Computed values

the reaction of MoI$_{4}$ gas with 4 BH$_{3}$ gas to form solid molybdenum, 4 BH$_{2}$I(g) and 2 H$_{2}$(g) was studied in ωB97M-V with measured sublimation enthalpies (remark: this method missed its lab check), where its Δ$_{r}$H(298 K) equals -2.75 eV.
The reaction O-AlMe(OiPr)* + H2O → O-AlMe(OH)* + iPrOH (co-reactant's ligand exchange; following O-H* + AlMe2(OiPr) → O-AlMe(OiPr)* + CH4; the grafted Al is bonded to one O and one OH of the surface) on α-cristobalite SiO2(101) with 4.9 single silanols per nm² (1.63 nm² cell) was studied in HSE06-D3(BJ)//r2SCAN+rVV10 with a CCSD(T) cluster correction (remark: not checked against measurements), where its ΔE from infinitely separated reactants to infinitely separated products equals 0.56 eV, its relative energy of the adsorbed product state before desorption (separated reactants = 0) equals -0.68 eV and its desorption energy of the gaseous byproduct equals 1.23 eV.
Within r2SCAN molecular dynamics, one impact of a neutral 25 eV Ar atom on dimerized Ge(100) (2×1) with a single Cl chemisorbed on every dimer atom (incident along the normal, on a line that passes 0.71 Å from Ge 2.6 Å below the top and 1.29 Å from Ge 4.0 Å below the top, slab at 0 K) (remark: one trajectory, not a mean) is found to have a maximum depth d$_{max}$ of Ar below the topmost host atom (negative above it) of 1.19 Å, a closest-approach distance r$_{min}$ of the projectile to any chlorine atom of 2.46 Å, a closest-approach distance r$_{min}$ of the projectile to any germanium atom of 1.58 Å, a maximum recoil energy E$_{r}$,max of Ge slab atoms of 11.70 eV and a maximum recoil energy E$_{r}$,max of Cl slab atoms of 0.42 eV.
Within r2SCAN+rVV10 with HSE06 band edges, interstitial F in rhombohedral Bi2Se3 (R-3m) (remark: a lower state may be missing; this method missed its lab check) is found to have a highest stable charge q of 1 e and a minimum stable charge state of -1 e.
diffusion of the N vacancy along the Σ11 (113)[1-10] symmetric tilt grain boundary in rock-salt TiN was studied in RPBE (remark: not checked against measurements), where its segregation energy relative to the same defect in bulk TiN (negative = favourable) equals 0.24 eV.
the reaction Ni(PF$_{3}$)$_{4}$* → Ni(PF$_{3}$)$_{3}$* + PF$_{3}$* on Al/Ni-terminated NiAl(110) precovered with 7.3 CH$_{3}$ per nm² (1.64 nm² cell) was studied in RPBE//rev-vdW-DF2 (remark: the reactant is unbound in this method, so this means little), where its E$_{a}$ from the adsorbed reactant equals 1.37 eV.
Within B3LYP-D4/C-PCM with no outer waters, [Cd(C$_{2}$H$_{3}$N$_{3}$)$_{2}$(H$_{2}$O)$_{4}$]²⁺(aq) (octahedral, singlet, ligand bound by 2 ring N, protonated at ring N ×2; ligand, in any protonation state: 1,2,4-triazole) is found to have a highest vibrational wavenumber in the harmonic approximation of 3830 cm^-1.
BCl$_{3}$ adsorbed on fluorinated wurtzite ZnO(0001), with 5.6 bridging F per nm² (coverage 0.92 per nm², intact) was studied in r2SCAN+rVV10 (remark: the slab has an unscreened polarization field; a bond of the surface opens), where its slab deformation energy equals 1.38 eV, its E$_{def}$(adsorbate) equals 1.82 eV, its interaction energy of adsorbate and substrate frozen in their adsorbed geometries equals -5.50 eV, its non-local van der Waals contribution to the adsorption energy equals -0.34 eV, its change in zero-point vibrational energy on adsorption equals 0.04 eV and its maximum adsorbate vibrational wavenumber (harmonic approximation) equals 998 cm^-1.
A $\mathrm{Te_{Si}}$-$\mathrm{C_{i}}$ pair in diamond cubic silicon (No. 227) (net spin 1 μB at charge +1 and 0 μB at charge 0) was studied in HSE06 (remark: such values missed their lab check), where its Franck–Condon relaxation energy in charge state +1 after a vertical transition from charge state 0 equals 0.10 eV, its Huang–Rhys factor on the q = +1 potential energy surface, starting from the q = 0 structure equals 3.8, its effective phonon frequency ħΩ for charge state +1 in the +1/0 configuration coordinate diagram equals 27 meV, its Franck–Condon relaxation energy in charge state 0 after a vertical transition from charge state +1 equals 0.10 eV, its Huang–Rhys factor on the q = 0 potential energy surface, starting from the q = +1 structure equals 3.7 and its effective phonon frequency ħΩ for charge state 0 in the +1/0 configuration coordinate diagram equals 27 meV.
Within PBEsol on HSE06 geometries, a $\mathrm{Sc_{Zr}}$-$\mathrm{Ta_{Zr}}$ pair in m-zirconia (charge +1, spin 1/2, about C1 symmetry, nucleus: Zr with 7 O at 2.06 to 2.23 Å, 2.2 Å from the atom with the most spin) is found to have a quadrupolar coupling constant of ⁹¹Zr of -21.5 MHz and a net spin within the atom's Voronoi cell of -0.011 electrons.
An O atom (bonded to 3 Ga at 1.86 to 1.90 Å) (the lower in coupling of 2 such) in a-Ga-Zn-O (cation ratio Ga:Zn = 1:1) (defect-free, quenched sample 3) was studied in LAK on r2SCAN geometries (remark: such values missed their lab check; a learned potential made the glass), where its ¹⁷O NMR quadrupolar coupling parameter C_Q equals 5.48 MHz.
Within optB88-vdW//rev-vdW-DF2, the surface reaction CH$_{2}$CHCH$_{2}$* + O* ⟶ CH$_{2}$CHCH* + OH* on the Ir(100) slab (remark: not checked against measurements) is found to have a reaction energy with each species adsorbed separately of -0.27 eV.